Calculated properties

A Zn atom (bonded to 5 O at 1.91 to 2.27 Å) in amorphous InGaZnO4 generated with a cooling rate of 3 K/ps (defect-free, quenched sample 8) was studied in LAK on r2SCAN geometries (remark: such values missed their lab check; a learned potential made the glass), where its zinc-67 quadrupolar coupling C_Q equals 17.1 MHz.